With r²SCAN, we obtain for ZnSc₂GeN₄ (I4̄) ((110) in-plane biaxial strain of +2.4%) an ε(0) of 12. Calculations on AlInCaCl₅F (P1) with r²SCAN yield a ⟨ε∞⟩ of 2.996 and a direction-averaged n(0) of 1.731. With TPSS, we obtain for CoSi (Pnma) a DOS within ~0.2 eV of EF of 0.529 states/eV per atom. With r²SCAN, we obtain for Pd₄ScHfMg₂Sr₂ (C222) a lowest ω_opt(Γ) (< 0 if imaginary) of 74.01 cm⁻¹. With GGA-PBEsol, we obtain for Al₈As₇N (F4̄3m) an atomic volume of 21 Å³/atom. With optB88-vdW, we obtain for Mn2Ge2STe3 (R3m) (remark: not the ground state; doubtful) a DOS within ~0.2 eV of EF of 0.270 states/eV per atom. Calculations on ordered SrZn₁.₅Cd₀.₅O₃ (C2) with r2SCAN+D3(BJ) (remark: doubtful: it includes the strain energy of another functional's geometry) yield an E_form of -2.0 eV/atom. With HSE, we obtain for SrCuSi (P4/nmm) an atomic volume of 22 Å³/atom. With rVV10, we obtain for VNaOBr₃Cl (P1) a bulk modulus of 16 GPa. Calculations on MoNi3 (Pmmm) with RPA@r2SCAN yield an E_form of 0.0 eV/atom. Calculations on VTiS₄ (P2/m) (cell parameters taken from HfVS₄) with rVV10 yield an average nearest-neighbor distance of 2.439 Å and a ⟨d⟩ from the Ti site to its 6 NNs of 2.466 Å. Calculations on Zn₂Mg₂Sr (I4/mmm) with r²SCAN yield a lattice parameter along the a axis of 4.458 Å, a lattice parameter c of 12.08 Å, a ρ of 3.692 g/cm^3 and an average nearest-neighbor distance of 2.827 Å. With HSE, we obtain for HfZrCTe (P63mc) (remark: doubtful: it includes the strain energy of another functional's geometry) an E_form of -1.0 eV/atom. With GGA-PBEsol, we obtain for W₃Nb (Immm) (P = 2 GPa) a DOS within ~0.2 eV of EF of 0.391 states/eV per atom and a mean Fermi velocity ⟨vF⟩ of 7.884 10⁵ m/s. With HSE, we obtain for Pb2Sn2Se2STe (Cm) (+3% biaxial strain in the (001) plane, other dimensions held) (remark: doubtful: the cells may differ in a second way, such as a distortion that only some of them made, so their differences needn't come from the stated change; without LO-TO splitting) a maximum zone-center phonon frequency (no LO-TO splitting) of 171 cm⁻¹. With GGA-PBEsol, we obtain for Pd₅Fe (P6̄2m) a spin polarization around the Fermi energy of -42.84 %, a G_VRH of 64.20 GPa, an aggregate Young's modulus Y (VRH) of 174.1 GPa, a second-order elastic constant C11 of 297.5 GPa, a second-order elastic constant C12 of 163.3 GPa and a second-order elastic constant C13 of 140.2 GPa. Calculations on ordered Sn₀.₂₅Ge₀.₇₅S₂ (C2) with GGA-PBEsol yield an atomic volume of 25 Å³/atom. Calculations on Si5C (I-4m2) (+0.75% biaxial strain in the (001) plane) with r²SCAN yield an atomic volume of 17 Å³/atom. Calculations on IrRbSe₂ (R3̄m) (cell parameters taken from KIrSe₂) with HSE yield a theoretical direct band gap of 2.164 eV. With GGA-PBEsol, we obtain for AgGe₂SiP₄ (Fmm2) an atomic volume of 20 Å³/atom. Calculations on half-Heusler BiRhZr (+2% biaxial strain in (001), no Poisson relaxation) with r²SCAN yield a strain energy of 15.86 meV/atom and a mean biaxial stress (tension positive) of 5.528 GPa. With HSE, we obtain for ordered Hf₀.₅Ti₀.₅Ni₂ (F4̄3m) an atomic volume of 13 Å³/atom. Calculations on GaIn₂Y₆P₃ (C2/m) ((010) in-plane biaxial strain of +0.5%) with r²SCAN yield a DOS within ~0.4 eV of EF of 0.440 states/eV per atom, a strain energy of 0.507 meV/atom and a mean biaxial stress (tension positive) of 0.626 GPa. Calculations on MnPd5P (P4/mmm) (on the lattice of MnNi5P) with HSE yield a DOS within ~0.2 eV of EF of 0.170 states/eV per atom, a spin polarization around the Fermi energy of 42.76 % and a largest local magnetic moment (spin contribution) of 4.185 μB.